DFT results

Task: estimate the ωB97M-V without VV10//ωB97X-D3(BJ) result for gaseous ZnHBr (name: bromohydridozinc).
Answer: total dipole moment 1.63 D

Task: estimate the r2SCAN+rVV10 result for Pt_6 on fully CH3-terminated Si(111) (one CH3 on each top Si atom) (most stable flat-lying geometry) (remark: may include a change of the surface itself).
Answer: minimum Pt–Pt distance within the cluster 2.43 Å, nearest-neighbour distance to surface H 2.80 Å, total Bader charge of the cluster -0.27 e, Hirshfeld-partitioned net spin moment on the supported cluster 4.4 μ_B and metal–support adhesion energy of the whole cluster, with the free cluster held in its adsorbed shape (positive if bound) 1.18 eV

Task: estimate the r2SCAN meta-GGA result for N occupying the oxygen site in a-In2O3 (In–O bond distances of 2.07, 2.08 and 2.14 Å at this oxygen site before the defect is introduced) (remark: a learned potential made the glass; not checked against measurements, and a related check on crystals missed; a single hole may be bound too weakly; one site in one model).
Answer: (0/+1) level's depth below the conduction band minimum 0.36 eV, (-1/0) level's depth below the conduction band minimum -0.39 eV, (0/+1) level relative to the valence band maximum 0.73 eV and (-1/0) level relative to the valence band maximum 1.48 eV

Q: What does HSE06 on r2SCAN+rVV10 geometries give for polar orthorhombic (Pca21) HfO2 with Gd on 6.25% of the cation sites, Sc on 6.25% of the cation sites and compensating vacancies on 3.12% of the O sites (stress-free, one quasi-random Hf28Gd2Sc2O62 cell, uniform polarization reversal with oxygen crossing the cation planes, through Pbcm) (remark: 4f levels left out)?
A: The theoretical band-gap energy (at the transition state) is 4.92 eV.

Q: What does LC-ωPBE-D3(BJ)/SMD//B3LYP-D4 give for the reaction Si(OH)3(NH2) + H2O → NH3 + Si(OH)4 in aqueous solution (1 M undissociated species in pure water, implicit solvent only) (remark: checked against only a few measurements)?
A: The ΔrG(25 °C) is -41.1 kJ mol⁻¹.

Q: What does r2SCAN+rVV10 give for the reaction Al-O + H2O → Al-OH + H-O of one molecule with one Al-O bond in MgAl2O4 (amorphous) (one representative bond, r = 1.91 Å, attacked atom Al (neighbors O ×6), leaving atom O (neighbors Al ×3, Mg ×1, angles to the bond 91°/95°/166°)) (remark: barely checked against measurements; a learned potential made the glass; other bonds change too; probably about 0.2 eV too low, to judge by coupled cluster on molecules; the search is unsure in glasses with a metal; includes the molecule's move from another atom, where it may react more easily)?
A: The activation barrier ΔE‡ referenced to the molecule's most stable precursor state at the bond is 2.68 eV.

Task: estimate the r2SCAN+rVV10 result for one CO molecule in H-containing amorphous SiBCN (8 at.% H, simulated as Si28B24N54C8H10) (most favorable site in one cell, center to nearest glass atom 3.24 Å before insertion, shortest contact after insertion 2.68 Å for C–H, no thermal motion) (remark: the glass is a bond-switching model; for the intact gas, which may also react with the glass).
Answer: harmonic vibrational frequency of the guest's highest mode with the glass atoms frozen 2180 1/cm, 2nd highest harmonic normal-mode frequency of the gas species with the glass network fixed 120 1/cm, harmonic vibrational frequency of the guest's 3rd highest mode with the glass atoms frozen 80 1/cm, 4th highest harmonic normal-mode frequency of the gas species with the glass network fixed 60 1/cm and 5th highest harmonic normal-mode frequency of the gas species with the glass network fixed 50 1/cm

Task: estimate the transition-state theory on r2SCAN+rVV10 result for the reaction [C6H5N]H* + RuCp2 → [C6H5N]Ru(C5H5)* + CpH (RuCp2 = bis(cyclopentadienyl)ruthenium) at a full inhibitor layer of aniline (bound by aniline → C6H6N* + ½ H2; 1.9 per nm²) on bare Ru(0001) (1.57 nm² cell, gas at 10 Pa) (remark: not checked against measurements; with estimated vibrations).
Answer: log10 of the net rate per site in s⁻¹ at 150 °C, ignoring competing reactions -18.0, log10 of the net rate per site in s⁻¹ at 250 °C, ignoring competing reactions -14.7 and log10 of the net rate per site in s⁻¹ at 350 °C, ignoring competing reactions -12.3

Q: What does optB88-vdW//rev-vdW-DF2 give for the reaction Al(EtCp)(CH3)* → Al(CH3)* + (EtCp)* on Al/Ni-terminated NiAl(110) (remark: this method puts whole depositions too far uphill)?
A: The surface reaction energy ΔE, each adsorbate in its own cell is 0.15 eV.

Q: What does r2SCAN-D4/SMD//B3LYP-D4 give for the breaking of the Ge-Si bond in a cluster model of SiGe, GeH(GeH3)(SiH3)-SiH3, on reaction with HF2⁻ in the aqueous phase (3 more waters included explicitly, 1 mol dm⁻³ etchant, proceeds directly with no adduct) (remark: this method missed its lab check; the change with temperature is unreliable; ωB97M-V's barriers for Ge and SiGe are far above those from measured etch rates)?
A: The lg(k/s⁻¹) per bond from Eyring theory at 80 °C and c(etchant) = 1 mol/L is -13.2.

Q: What does HSE06 hybrid DFT give for an oxygen-site vacancy in α-Al2O3 (space group R-3c) (charge +1, spin 1/2, about C2 symmetry, nucleus: O with 4 Al at 1.87 to 1.96 Å, 3.25 Å from the atom with the most spin, mean of 2 alike)?
A: The ¹⁷O isotropic hyperfine coupling constant is -24.0 MHz, the anisotropic part b of the ¹⁷O hyperfine interaction (A∥ = a_iso + 2b) is -4.61 MHz, the nuclear quadrupole coupling constant of ¹⁷O is 2.66 MHz, the asymmetry of the EFG tensor is 0.36, the Voronoi atomic spin population ρ is 0.038 electrons and the s contribution to the site's PAW-sphere spin magnetisation is 0.003 electrons.

Q: What does HSE06 (relaxed in HSE06) + transition-state theory with r2SCAN prefactors give for H interstitial in amorphous In-Ga-O (In:Ga = 1:1) (180-atom supercell, sample 4) (remark: a learned potential made the glass; the activation energy is too high, to judge by measurements; the highest saddle's energy is only estimated)?
A: The lg(D / cm² s⁻¹) at 100 °C, Fermi level at EC, with trapping at charge -1 is -18.5, the lg(D / cm² s⁻¹) at 200 °C, Fermi level at EC, with trapping at charge -1 is -14.8, the lg(D / cm² s⁻¹) at 300 °C, Fermi level at EC, with trapping at charge -1 is -12.4 and the lg(D / cm² s⁻¹) at 400 °C, Fermi level at EC, with trapping at charge -1 is -10.8.

Task: estimate the ωB97M-V//ωB97X-D3(BJ) result for the gas-phase dissociative ionization e⁻ + Ir(hfac)(cod) → Ir(hfac)⁺ + cod + 2 e⁻ (cod: 1,5-cyclooctadiene, hfac: hexafluoroacetylacetonato) (remark: not checked against measurements).
Answer: 0 K thermochemical threshold energy 12.90 eV

Task: estimate the GGA-PBEsol result for o-ZrO2 (Pca21) with Ce on 12.5% of cation sites in a clustered arrangement (Zr28Ce4O64 cell at its equilibrium lattice parameters) (remark: not checked against measurements).
Answer: average high-frequency dielectric constant ε∞ 5.82

Q: What does r2SCAN+rVV10 give for the etch reaction LaF3(s) + 2 CH3COOH(g) → LaF(CH3COO)2(g) + 2 HF(g) of bulk LaF3 (space group P-3c1)?
A: The overall reaction energy per atom removed is 4.26 eV.

Task: estimate the LAK ΔSCF on r2SCAN geometries result for a Ga atom (neighbours O at 1.83, 1.84, 1.85 and 1.88 Å; nearest metal Ga at 3.06 Å; 2.33 Å from the defect) at interstitial H (charge +1; as a hydroxyl; nearest metals Ga at 2.3 Å, In at 2.8 Å, In at 2.9 Å, In at 3.2 Å and In at 3.3 Å) in a-InGaZnO4 (low density, 5.53 g/cc) (remark: not checked against measurements; a learned potential made the glass; without the cell's charged background, about 0.2 eV higher per unit of positive charge).
Answer: Ga 2p binding energy relative to the average for gallium in the defect-free film 0.24 eV

Task: estimate the HSE06 on r2SCAN geometries result for an In atom (bonded to 6 O at 2.10 to 2.38 Å) in indium gallium oxide (amorphous, 2 In per 1 Ga) (defect-free quenched configuration #2) (remark: such values missed their lab check, which had only other elements; a learned potential made the glass).
Answer: ¹¹⁵In nuclear quadrupole coupling constant (C_Q) -240 MHz

Q: What does ωB97M-V//PBE0-D3(BJ) give for the gas-phase reaction NiBr2 + H2 → NiHBr + HBr (remark: not checked against measurements; the saddle lies below the separated products; oxidative addition wasn't searched)?
A: The apparent enthalpy barrier of the single step at 298 K, relative to infinitely separated reactants is 118.8 kJ mol⁻¹, the activation Gibbs energy ΔG‡ at 298 K and 1 bar for a single step, with separated reactants as the zero of energy is 141 kJ mol⁻¹, the activation Gibbs energy ΔG‡ at 500 K and 1 bar for a single step, with separated reactants as the zero of energy is 156 kJ mol⁻¹ and the activation Gibbs energy ΔG‡ at 700 K and 1 bar for a single step, with separated reactants as the zero of energy is 171 kJ mol⁻¹.

Q: What does B2GP-PLYP-D3(BJ)//ωB97X-D3(BJ) give for the gas-phase dissociative ionization e⁻ + SiMe2(OSiMe3)2 → (CH3)3SiOSi(CH3)OSi(CH3)3⁺ + CH3 + 2 e⁻ (parent molecule: octamethyltrisiloxane) (remark: not checked against measurements)?
A: The 0 K thermochemical threshold energy is 9.44 eV.

Q: What does transition-state theory on rev-vdW-DF2//r2SCAN+rVV10 give for the reaction Ru(EtCp)2 → Ru(EtCp)* + EtCp* (Ru(EtCp)2 = bis(ethylcyclopentadienyl)ruthenium) at a full inhibitor layer of butylamine (bound by BuNH2 → C4H10N* + ½ H2; 6.1 per nm²), less one molecule per cell, on bare Cu(111) surface (1.48 nm² supercell, gas pressure 10 Pa) (remark: not checked against measurements; from a constrained structure, not a true saddle; the final products' energy is unknown; the inhibitors move aside, over an unknown barrier; with estimated vibrations)?
A: The log10 of the net rate per site in s⁻¹ at 150 °C, ignoring competing reactions is -69.7, the log10 of the net rate per site in s⁻¹ at 250 °C, ignoring competing reactions is -56.5 and the log10 of the net rate per site in s⁻¹ at 350 °C, ignoring competing reactions is -47.5.

Q: What does DLPNO-CCSD(T)/CBS//B3LYP-D4 plus ωB97M-V/SMD solvation give for the solution-phase oxidation by HO2⁻ of the Si–Si linkage in Si(OH)3–SiH3 (a cluster mimicking silicon, with water as solvent) (no additional explicit water molecules, 1 M etchant, stepwise oxidation) (remark: this method missed its lab check; with so few waters the separated reactants lie too high, so the etchant seems too reactive)?
A: The G_rel of the reactant complex (RC) at 25 °C, with the infinitely separated reactants set to zero is -31.3 kJ mol⁻¹, the ΔG‡(TS1) vs. separated reactants (Si–O formation + H transfer, 25 °C) is 3.2 kJ mol⁻¹, the Gibbs free energy change for forming the intermediate adduct from the separated reactants at 25 °C is -32.9 kJ mol⁻¹, the G_rel of TS2 (Si–O formation + Si–Si scission + O–O scission + H transfer, 25 °C, zero at isolated reactants) is -17.6 kJ mol⁻¹ and the Gibbs free energy of the product complex relative to the separated reactants at 25 °C is -585.2 kJ mol⁻¹.

Task: estimate the HSE06 ΔSCF on r2SCAN+rVV10 geometries result for a Si atom (in C3H7Cl2Si; bonded to C and 2 Cl, and to 2 O of the surface) of reacted Si(nPr)Cl3 (split into C3H7Cl2Si (on O and Zr) and Cl (on Zr)) on OH-terminated m-ZrO2(-111) (4.5 bridging OH nm⁻²) (surface coverage 0.75 nm⁻²) (remark: its lab check passed, but had no case like this; other products may be lower).
Answer: Si 2p3/2 core-level binding energy (CLBE, from the surface's pre-adsorption vacuum level, aligned to one measured peak) 107.41 eV

Q: What does LAK on r2SCAN geometries give for an O atom (bonded to 3 In at 2.02 to 2.18 Å) in amorphous InGaZnO_x (In/Ga/Zn molar ratio 2/1/2) (defect-free quenched configuration #3) (remark: such values missed their lab check; a learned potential made the glass)?
A: The NQCC C_Q for ¹⁷O is 5.00 MHz.

Task: estimate the r2SCAN meta-GGA result for Sb on W's site in W (space group Im-3m) (remark: the same calculation in PBEsol missed its lab check).
Answer: defect relaxation volume 3.5 Å3, formation energy sensitivity to equibiaxial tensile strain in the (110) plane, ∂E_form/∂ε -83 meV/% and formation energy change per unit tensile strain under [100] uniaxial stress -32 meV/%